{"formula": "In", "sg": "Im-3m", "case": "(111) surface, 8.6 Å film", "xc": "LDA", "remark": "doubtful: it includes the strain energy of another functional's geometry", "surface energy [J/m2]": 0.53, "experiment": "In (I4/mmm): mean surface energy = 0.674 J/m² (high temperature, near melting point)"}
{"formula": "chalcopyrite-type LiPN2 (110)", "case": "slab thickness = 8.1 Å", "xc": "GGA-PBE", "surface energy [J/m2]": 1.84}